Computed values

[PBE+D3(BJ)] Tl3Al3Se5Te (space group Cm), Ge substituting for Al (site 3 of 3), 1 in 9: unit-cell edge length a = 20.12 Å, b = 3.961 Å, cell length c = 9.540 Å, mean dopant-site bond length (CN = 4) = 2.710 Å, ΔV/V (per-atom volumes) = 0.266 %
[r2SCAN meta-GGA] gallium nitride, neutral nitrogen monovacancy, N-rich limit, 36-atom supercell (remark: doubtful: it includes the strain energy of another functional's geometry): defect formation enthalpy ΔHf = 4.43 eV
[HSE06@PBE] GeZrO4 (space group Cmmm), (010) surface, 13.4 Å film: VBM depth below vacuum = 8.66 eV
[WC] PtCu₄Al₂ (space group R3m, rhombohedral), cadmium substitutional on copper (next to 3 Al, 6 Cu and 3 Pt), with 25% cadmium: mean density of states in a window of roughly ±0.4 eV centred on EF = 0.363 states/eV per atom
[DFT-LDA] WMoS3Se (space group Cm), sheet, 1 layer (remark: doubtful): effective mass of electrons = 0.72 m_e
[DFT (PBEsol)] PrSbTe (space group P4/nmm, tetragonal): E_f = -1.17 eV atom⁻¹
[PET-OMat-S (machine-learned potential)] HfNb₂VO₈ (space group P2/m, monoclinic): mean atomic volume = 12.3 Å³/atom
[DFT (PBE)] TaWGe₂Si₂, thin film exposing the (100) face, ca. 8 Å thick, in the ordered crystal's own setting, outermost Ge sites occupied by Zr (remark: doubtful): mean density of states in a window of roughly ±0.2 eV centred on EF = 0.608 states/eV per atom
[DFT (PBE)] (100) ordered W₀.₂Mo₀.₈ surface (space group C2/m, monoclinic), d_slab = 6.5 Å: mean nearest-neighbor separation = 2.609 Å, vertical distance between the film's topmost and bottommost nuclei = 4.857 Å, shortest interatomic contact = 2.581 Å
[PBE+D3(BJ)] Ga4Se3S (space group R3m), neutral Ga vacancy (site 3 of 4), 32-atom cell, from the pure elements: defect formation enthalpy ΔHf = 2.80 eV
[DFT-LDA] SiC (space group P-6m2), sheet, 2 layers: cleavage energy = 0.29 J/m^2
[PBE+D3(BJ)] Janus PtSSe (space group P3m1), sheet, 3 layers (remark: doubtful): WF = 5.61 eV